First-principles data

| compound | symmetry | system | method | remark | result |
|---|---|---|---|---|---|
| m-HfO$_{2}$ | - | complex formed by La on the Hf site and Zr on the Hf site, charge +2, spin 3/2, about C1 symmetry, nucleus: O with 1 Zr at 2.05 Å, 1 Hf at 2.22 Å, 1 O at 2.31 Å and 1 La at 2.36 Å, 5.96 Å from the atom with the most spin | r²SCAN on HSE06 geometries | in a test radical the isotropic part was over 25% off the all-electron value | isotropic hyperfine parameter a for ¹⁷O -26.7 MHz; ¹⁷O anisotropic hfi parameter (A∥ − a)/2 -24.5 MHz |
| monoclinic ZrO$_{2}$ | - | complex formed by N on the O site and Si on the Zr site, charge 0, spin 1/2, on the O site with 4 Zr at a mean 2.21 Å, about C1 symmetry, nucleus: O with 3 Zr at 2.04 to 2.12 Å, 2.64 Å from the atom with the most spin | r²SCAN on HSE06 geometries | this charge is never the stable one; in a test radical the isotropic part was over 25% off the all-electron value | isotropic hyperfine parameter a for ¹⁷O -3.85 MHz; ¹⁷O anisotropic hfi parameter (A∥ − a)/2 -2.20 MHz |
| alpha-Al$_{2}$O$_{3}$ | R$\bar{3}$c, no. 167 | complex formed by Zn on the Al site and Zn on the Al site, charge 0, spin 1, about Ci symmetry, nucleus: O with 2 Al at 1.85 to 1.94 Å and 2 Zn at 1.98 to 2.16 Å, with the most spin, mean of 2 alike | DD-PBE0 on HSE06 geometries | HSE06, which gave the structure, may spread the hole too far | isotropic hyperfine parameter a for ¹⁷O -24.1 MHz; ¹⁷O anisotropic hfi parameter (A∥ − a)/2 -54.1 MHz; nuclear quadrupole coupling constant of ¹⁷O -12.5 MHz; Voronoi spin population of the atom 0.684 electrons |